DFT results

| Crystal | Space group | Method | Result |
|---|---|---|---|
| NiIr5 | Pmmn, #59 | DFT (r2SCAN) | nearest-neighbour Ir–Ir distance 2.66 angstrom; distance between the nearest nickel and iridium atoms 2.66 angstrom |
| CsReCl6 | R-3, #148 | r2SCAN+rVV10 | magnetic moment at the Re site 1.25 μB |